Simulation summary

Compound	Symmetry	Case	Theory	Remark	Energy relative to the I4/mmm order [meV/atom]
Ti₆MoCu	Cmmm, no. 65	-	LDA	doubtful: it includes the strain energy of another functional's geometry	-1.304
Zr₄PtIn₂Ga	P4mm, no. 99	-	HSE06	doubtful: it includes the strain energy of another functional's geometry	-14.24
Sn₂CdS₃	Cmmm, no. 65	Cmmm atomic arrangement	rVV10	doubtful: it includes the strain energy of another functional's geometry	7.201
Au₄Sn₂BiSb	F222, no. 22	-	PET-MAD-S 1.6 (machine-learned potential)	doubtful: it relaxed to a cell whose proportions differ from the given one's by over 8%	-0.901
Pd₄Cu₃Ga	Cmmm, no. 65	Cmmm ordering, 33% unlike pairs	r2SCAN	doubtful: it includes the strain energy of another functional's geometry	12.54
Ta₂NbW₅	Fmm2, no. 42	-	HSE12s+SOC	doubtful: it includes the strain energy of another functional's geometry	7.630
Ti₂NbMo₅	P4/mmm, no. 123	-	SOGGA11	doubtful: it includes the strain energy of another functional's geometry	-2.331
Sc₄SiSe₂S	Cmmm, no. 65	-	PET-MAD-S 1.6 (machine-learned potential)	-	8.595
Mg₂Sc₂Pd₃Pt₉	Cm, no. 8	Cm ordering, 33% unlike pairs	optB88-vdW	doubtful: it includes the strain energy of another functional's geometry	3.998
Ir₃CuZn₄	Pmmm, no. 47	-	LDA	doubtful: it includes the strain energy of another functional's geometry	-4.455
Sc₄SbTe₃	Pmmm, no. 47	-	HSE06	doubtful: it includes the strain energy of another functional's geometry	2.895
Ti6MnCo	Cmmm	-	LDA	doubtful: it includes the strain energy of another functional's geometry	-6.985
Ba₄Rh₂AgAuN₂	P4/mmm, no. 123	P4/mmm ordering, 0% unlike pairs	TM	doubtful: it includes the strain energy of another functional's geometry	-1.071
In₄SiS₃	Pmmm, no. 47	-	HSE06	doubtful: it includes the strain energy of another functional's geometry	6.376
Ta₆HfRu	Cmmm, no. 65	-	MACE-MPA-0 (machine-learned potential)	-	-21.22
Ta3HfO8	P2/c	-	r2SCAN	-	-14.91
V₆WPd	Cmmm, no. 65	-	HSE06	doubtful: it includes the strain energy of another functional's geometry	-41.18
PdAu₂	Cmcm, no. 63	-	RPA@r²SCAN	-	-12.29
Ti₅CuNi₂	P4₂/mmc, no. 131	-	LDA	doubtful: it includes the strain energy of another functional's geometry	-3.939
Cs₃H₂F	Cmmm, no. 65	-	rSCAN	doubtful: it includes the strain energy of another functional's geometry	0.393
Au₄In₃Sb	P2/c, no. 13	-	r2SCAN	doubtful: the cells may differ in a second way, such as a distortion that only some of them made, so their differences needn't come from the stated change	-18.21
MoRu₄Al₃	Cmmm, no. 65	Cmmm ordering, 33% unlike pairs	RPA@r²SCAN	-	9.996
Au₆InSn	Cmmm, no. 65	-	PET-MAD-S 1.6 (machine-learned potential)	-	-0.798
Ca₄BiTe₂Br	P2, no. 3	-	r²SCANh	doubtful: it includes the strain energy of another functional's geometry	8.937
Ti₆CuRhPt₄	Pmmm, no. 47	-	HSE06	doubtful: it includes the strain energy of another functional's geometry	-9.506
TiNbRh₆In₄	Cmmm, no. 65	-	HISS	doubtful: it includes the strain energy of another functional's geometry	4.803
In₂AlSb₃	Cmcm, no. 63	-	SevenNet-l3i5 (machine-learned potential)	doubtful: it relaxed to a cell whose proportions differ from the given one's by over 8%	-14.00
Cs₂NaLaBr₂Cl₄	P4/mmm, no. 123	P4/mmm ordering, 33% unlike pairs	PBEsol	-	41.92
ordered Ta₃W₀.₅Mo₀.₅	Pmmm, no. 47	-	MACE-MPA-0 (machine-learned potential)	-	-1.377
Yb₄SiSe₃	Cmmm, no. 65	-	PET-OMat-S (machine-learned potential)	-	5.586
VAl₂Fe	I4̄m2, no. 119	-	SevenNet-0 (machine-learned potential)	-	-47.04
NbW₂Al	I4₁/amd, no. 141	-	HSE12s	doubtful: it includes the strain energy of another functional's geometry	-21.49